First-principles data

At the PBE level, a neutral N vacancy (3-fold site) in ScV₄N₅ in P4/mmm (30-atom simulation cell, with respect to the elemental phases) shows a defect formation enthalpy ΔHf of 3.0 eV.